DFT results

ScHfNi2Pb2 (P-4m2), (001) surface by DFT-r2SCAN -> adsorption energy of intact CH4 (r²SCAN) -0.23 eV
LaLuAg2Pb2 (P3m1, trigonal), (10-12) facet by DFT-r2SCAN -> adsorption energy of intact CH4 (r²SCAN) -0.20 eV
DyNiAl (P-62m), (11-21) surface by DFT-r2SCAN -> adsorption energy of intact CH4 (r²SCAN) -0.24 eV
ThRhP (I41md, tetragonal), (112) facet by DFT-r2SCAN -> adsorption energy of intact CH4 (r²SCAN) -0.21 eV
Th3Cu4Ge4 (Immm, orthorhombic), (011) facet by DFT-r2SCAN -> adsorption energy of intact CH4 (r²SCAN) -0.26 eV
Heusler ScNi2In, (110) facet by DFT-r2SCAN -> adsorption energy of intact CH4 (r²SCAN) -0.19 eV